DFT results

Task: estimate the RPBE//rev-vdW-DF2 result for BN(CH3)2/W(110) (remark: the same calculation in rev-vdW-DF2 missed its lab check).
Answer: E_f (vs. BH3(g), NH3(g), CH4(g), H2(g)) 0.15 eV

Q: What does r2SCAN give for F_O in amorphous In-Ga-Zn-O (In:Ga:Zn = 2:1:1) (O site originally coordinated by two Zn (1.91, 1.95 Å) and two In (2.13, 2.14 Å), Fermi level at the CBM, relative to ½F2 and ½O2) (remark: a learned potential made the glass; not checked against measurements; one site in one model; may include the glass's own relaxation; in a larger cell the conduction band may take its electrons; includes a lasting rearrangement of the glass)?
A: The ΔEf (charge -1) is 0.77 eV.

Q: What does HISS give for an S vacancy near the h-BN/monolayer MoS2 interface (1.5 Å into the monolayer MoS2 from interface 2, at a site bonded to 3 Mo, Fermi level at the VBM of monolayer MoS2, against orthorhombic S8) (remark: one site in one model; not converged with the cell's size; not checked against measurements)?
A: The ΔEf, charge state -2 is 6.57 eV.

Q: What does optB88-vdW//rev-vdW-DF2 give for the Mo2N(001) slab (β phase, Mo/N termination) with Mo(NH2)(CO)4 adsorbed (remark: the same calculation in rev-vdW-DF2 missed its lab check)?
A: The reaction energy of formation from solid molybdenum and the gases CH4, H2O, NH3 and H2 is 3.28 eV.

Task: estimate the RPBE//rev-vdW-DF2 result for AlF2 on Al/Ir-terminated IrAl(110) (remark: the same calculation in rev-vdW-DF2 missed its lab check).
Answer: formation energy (reference species: Al(s), HF(g), H2(g)) -4.02 eV

Q: What does HISS give for interstitial H near the interface of amorphous Al2O3 on amorphous SiO2 (3.5 Å into the amorphous SiO2 from interface 2, bonded to 1 O at charge +1, bonded to 2 Al at charge -1, Fermi level at the VBM of amorphous Al2O3, against H2 molecules) (remark: one site in one model; its depth differs with its charge; not checked against measurements)?
A: The ΔEf, charge state -1 is 5.27 eV.

Task: estimate the DD-PBE0 result for a peroxide center from intrinsic hole trapping (q = +2) in amorphous indium-gallium-zinc oxide with a metal atom ratio of 5:1:3 (on atoms within a few Å of an O site at the top of the valence band, originally bonded to Zn at 1.98 Å, Ga at 1.99 Å, Zn at 2.16 Å, In at 2.16 Å, Fermi level at the conduction band minimum, against the perfect film) (remark: a learned potential made the glass; not checked against measurements, and a related check on crystals missed; one site in one model).
Answer: ΔEf (charge +2) 3.04 eV

Task: estimate the rev-vdW-DF2 result for CCHC/Ru(10-15) (remark: this method missed its lab check).
Answer: formation energy w.r.t. CH4(g) + H2(g) 3.07 eV

Task: estimate the optB88-vdW//rev-vdW-DF2 result for surface-bound CH2 on silicon-terminated Mo5Si3(110) (remark: the same calculation in rev-vdW-DF2 missed its lab check).
Answer: formation energy w.r.t. CH4(g) + H2(g) 0.61 eV

Q: What does r2SCAN+rVV10//rev-vdW-DF2 give for atomic Ir adsorbed on Ir(111) precovered with 3.9 CO per nm² (A = 1.03 nm²) (remark: the same calculation in rev-vdW-DF2 missed its lab check on clean surfaces)?
A: The E_f vs. bulk Ir is 2.36 eV and the weakening of adsorption relative to the clean surface (positive if weaker) is 0.43 eV.

Task: estimate the r2SCAN result for interstitial chlorine in amorphous indium zinc oxide (In:Zn = 1:1) (mean across sites, EF at CBM, reservoir ½Cl2) (remark: a learned potential made the glass; not checked against measurements).
Answer: ΔEf (charge -1) -0.52 eV

Task: estimate the rev-vdW-DF2 result for Nb(N(CH3)2)4 adsorbed on the Si-terminated NbSi2(10-12) surface (remark: this method missed its lab check).
Answer: E_f (vs. Nb(s), CH4(g), NH3(g), H2(g)) 5.03 eV

Task: estimate the optB88-vdW//rev-vdW-DF2 result for the CH3O adsorbate on the Mo(110) slab with a pre-existing adlayer of 2.3 Cp rings/nm² (A = 1.75 nm²) (remark: the same calculation in rev-vdW-DF2 missed its lab check on clean surfaces).
Answer: formation energy (gas-phase references: CH4, H2O, H2) -0.52 eV

Task: estimate the rev-vdW-DF2 result for RhCl on MnP-type RhSi(011), Si-terminated, in the b < a < c axis setting (remark: this method missed its lab check; some starts fell apart, so it may be short-lived).
Answer: formation energy (reference species: Rh(s), HCl(g), H2(g)) -0.70 eV

Task: estimate the optB88-vdW//rev-vdW-DF2 result for AlI2 on Al/Rh-terminated RhAl(110) (remark: the same calculation in rev-vdW-DF2 missed its lab check; a pose with a barely broken bond is lower; some starts fell apart, so it may be short-lived).
Answer: formation energy (reference species: Al(s), HI(g), H2(g)) -4.20 eV

Task: estimate the r2SCAN result for F interstitial defect in amorphous In2O3 (site where it relaxes to a fluoride ion in charge state -1, F coordinated to two In atoms at 2.15 and 2.17 Å, EF at the CBM, relative to ½F2) (remark: a learned potential made the glass; not checked against measurements; one site in one model).
Answer: ΔEf (charge -1) -2.63 eV

Q: What does DD-PBE0 give for interstitial fluorine in amorphous indium gallium oxide (In:Ga = 3:1) (site of a twofold-coordinated fluoride anion at charge -1, F–Ga and F–In distances of 1.95 and 2.33 Å respectively, Fermi energy at the conduction band edge, with respect to ½F2) (remark: a learned potential made the glass; not checked against measurements; one site in one model)?
A: The ΔEf (charge -1) is -2.81 eV.

Task: estimate the DD-PBE0 result for one added water molecule (whole or as two hydroxyls) in amorphous In-Ga oxide (In:Ga = 2:1) (at a site beside a void where it rests at charge 0 as two hydroxyls, with O bonded to Ga at 2.00 Å, In at 2.18 Å, In at 2.24 Å, and O bonded to In at 2.27 Å, In at 2.27 Å, In at 2.39 Å, Fermi level at the conduction band minimum, against water vapour) (remark: a learned potential made the glass; not checked against measurements, and a related check on crystals missed; without dispersion; one site in one model).
Answer: ΔEf (charge 0) -0.85 eV

Task: estimate the RPBE//rev-vdW-DF2 result for CH3C(CH)O adsorbed on Ni/Si-terminated NiSi(111) (remark: the same calculation in rev-vdW-DF2 missed its lab check).
Answer: formation energy (gas-phase references: CH4, H2O, H2) 2.78 eV

Q: What does HSE06 give for O_i in amorphous InGaZnO4 generated with a cooling rate of 3 K/ps (at a site where it rests at charge 0 as a peroxide ion, with O bonded to Ga at 2.06 Å, In at 2.37 Å, In at 2.44 Å, and O bonded to Ga at 1.86 Å, In at 2.44 Å, Fermi level at the conduction band minimum, against ½O2) (remark: a learned potential made the glass; not checked against measurements, and a related check on crystals missed; a single hole may be bound too weakly; one site in one model)?
A: The ΔEf (charge -1) is 0.39 eV.

Task: estimate the r2SCAN+rVV10 result for an S vacancy near the interface of amorphous Al2O3 on monolayer MoS2 (1.5 Å into the monolayer MoS2 from interface 2, at a site bonded to 3 Mo, Fermi level at the VBM of monolayer MoS2, against orthorhombic S8) (remark: one site in one model; not checked against measurements).
Answer: ΔEf, charge state 0 3.02 eV and ΔEf, charge state -2 6.23 eV

Q: What does r2SCAN+rVV10//rev-vdW-DF2 give for Al(MeCp)Cl adsorbed on Al/Sc-terminated Al3Sc(111) (remark: the same calculation in rev-vdW-DF2 missed its lab check)?
A: The E_f (vs. Al(s), CH4(g), HCl(g), H2(g)) is 4.55 eV.

Task: estimate the rev-vdW-DF2 result for CH3CCHC/Ni(111) (remark: this method missed its lab check).
Answer: formation energy w.r.t. CH4(g) + H2(g) 4.13 eV

Q: What does optB88-vdW//rev-vdW-DF2 give for SiH3SiH2SiH2 adsorbed on Si-terminated TaSi2(10-12) (remark: the same calculation in rev-vdW-DF2 missed its lab check; some starts fell apart, so it may be short-lived)?
A: The formation energy w.r.t. SiH4(g) + H2(g) is -1.34 eV.